Calculated properties

When Sn₃SiO₄(PO₄)₂ (#19) is calculated with HSE06, the theoretical band gap is 5.22 eV.
When 6H-BaTcO₃ is calculated with HSE06, the theoretical band gap is 2.90 eV.
When CaLu₂ZrTe₆ (calcium lutetium zirconium telluride) (#12) is calculated with G0W0 with spin-orbit coupling, the theoretical band gap is 0.94 eV.
We ran r²SCANh on BiTe₂O₅I (#38) and found that its theoretical band gap is 3.19 eV.
When CsLiNi12Sb2O18 (C2/m) is calculated with r²SCAN+U, the theoretical band gap is 2.80 eV.
When V₃(PO₄)₂ (#64) is calculated with HSE06, the theoretical band gap is 3.59 eV.
When Al₄SnO₈ (aluminum tin oxide) (#12) is calculated with HSE06, the theoretical band gap is 4.37 eV.
We ran DD-RSH-CAM with spin-orbit coupling on Ba4Nb2O9 (P63/m) and found that its theoretical band gap is 6.73 eV.
When LiMg₇Hg₇MoSe₈S₈ (#6) is calculated with HSE06, the theoretical band gap is 0.83 eV.
When HfMo₆S₁₄Br₆Cl₆ (#166) is calculated with HSE06, the theoretical band gap is 2.84 eV.
When Ga4BN5 (P-4m2) is calculated with HSE06, the theoretical band gap is 3.32 eV.
We ran HSE06 on Ca2Hf3O8 (C2/m) and found that its theoretical band gap is 5.84 eV.
We ran r2SCAN on LaRhC₂ (lanthanum rhodium carbide) (#76) and found that its theoretical band gap is 0.00 eV.
When Li13Ag3Co16C64O64 (R3m) is calculated with HSE06, the theoretical band gap is 3.14 eV.
When PbTa7O19 (P2) is calculated with HSE06, the theoretical band gap is 1.88 eV.
When Na₅In₂Ga₃O₁₀ (sodium indium gallium oxide) (#2) is calculated with HSE06, the theoretical band gap is 4.29 eV.
When ZnBeF4 (I41/a) is calculated with r2SCAN, the theoretical band gap is 6.15 eV.
When GdSn₂₂SbO₄₈ (#35) is calculated with HSE06, the theoretical band gap is 2.84 eV.
We ran r²SCAN+rVV10 on KTeOF₅ (#1) and found that its theoretical band gap is 3.56 eV.
When PrRhS3 (R-3) is calculated with r2SCAN (remark: 4f levels left out), the theoretical band gap is 0.76 eV.
When Ag3RhS3 (R-3c) is calculated with HSE06, the theoretical band gap is 1.45 eV.
We ran HSE06 on K₆Si₂H₅S₄Cl (#79) and found that its theoretical band gap is 4.82 eV.
We ran HSE06 on Cr₂Te₄O₁₁ (#4) and found that its theoretical band gap is 3.75 eV.
We ran HSE06+D3 on CuCl2 (Cmc21) and found that its theoretical band gap is 2.56 eV.